Task: estimate the HSE result for rhombohedral GaAlSeS2 in R-3m.
Answer: calculated smallest direct gap 2.81 eV

Task: estimate the r2SCAN+rVV10 result for cubic Cs2Ge2O3 in I213.
Answer: calculated smallest direct gap 1.84 eV